Formula, Symmetry, System, Functional, Remark, Result
Ta, Im-3m, Co migration by the interstitial mechanism, optB86b-vdW on r²SCAN geometries, not checked against measurements, "transition-state solution energy of Co, highest saddle, vs. elemental bulk Co 2.57 eV"
MoSi2, I4/mmm, Ru migration by the interstitial mechanism, RPBE on r²SCAN geometries, not checked against measurements; may not be converged with the cell's size, "transition-state solution energy of Ru, highest saddle, vs. elemental bulk Ru 7.16 eV"
Nb, Im-3m, Si hopping between interstitial positions, PBEsol on r²SCAN geometries, not checked against measurements, "transition-state solution energy of Si, highest saddle, vs. elemental bulk Si 1.90 eV"
WSi2, I4/mmm, Mo hopping between interstitial positions, r2SCAN, not checked against measurements; may not be converged with the cell's size, "transition-state solution energy of Mo, highest saddle, vs. elemental bulk Mo 9.71 eV"
W, Pm-3n, Ru migration by the interstitial mechanism, optB86b-vdW on r²SCAN geometries, not checked against measurements, "transition-state solution energy of Ru, highest saddle, vs. elemental bulk Ru 7.16 eV"
Zr, P6_3/mmc, Ag hopping between interstitial positions, RPBE on r²SCAN geometries, not checked against measurements, "transition-state solution energy of Ag, highest saddle, vs. elemental bulk Ag 2.68 eV"
TiB2, P6/mmm, Ru hopping between interstitial positions, optB86b-vdW on r²SCAN geometries, not checked against measurements; may not be converged with the cell's size, "transition-state solution energy of Ru, highest saddle, vs. elemental bulk Ru 10.97 eV"
Hf, P6_3/mmc, Co hopping between interstitial positions, PBEsol on r²SCAN geometries, not checked against measurements; a lower path may be missing, "transition-state solution energy of Co, highest saddle, vs. elemental bulk Co 1.40 eV"